Calculated properties

We ran RPBE on r2SCAN geometries on gold impurity atoms dissolved in cubic RuTi in Pm-3m (Δμ_i ≤ 0 and vacancy E_f ≥ 0 as the only bounds on the rich limits, no limits from other compounds) (remark: the same calculation in r2SCAN missed its lab check; this route is in doubt) and found that its Q (V_Ru mechanism, equilibrium, Ru-rich, from the most stable site) is 6.91 eV and its activation energy for Ru-vacancy-mediated diffusion at equilibrium under Ti-rich conditions, referenced to the most stable site is 4.56 eV.